{"formula": "silver indium gallium oxide Ag2InGaO4", "sg": "P-6m2", "xc": "MACE-MPA-0 (machine-learned potential)", "cell volume per atom [A^3/atom]": 14.0}